Crystal; Symmetry; Case; Method; Mean linear thermal expansion from 300 K to 1200 K in dynamics under a universal potential [10⁻⁶/K]
nickel tin antimonide (NiSnSb2); P-1, no. 2; temperature: 1200; PET-MAD, by classical dynamics; 14.0